First-principles data

wurtzite aluminum nitride, calcium-vacancy pair (Ca$_{\mathrm{Al}}$–V$_{\mathrm{N}}$), q = +2
functional: r²SCAN
remark: such values missed their lab check
initial-state N 1s core-level binding energy shift relative to the pristine crystal for an atom 5.0 Å from the defect center: 1.74 eV